Computed values

Compound	Symmetry	Theory	Nearest neighbours (Mg–Bi) [Å]	Nearest neighbours (Zr–Zr) [Å]
MgZrBi	No. 129	DFT (r2SCAN)	2.98	3.12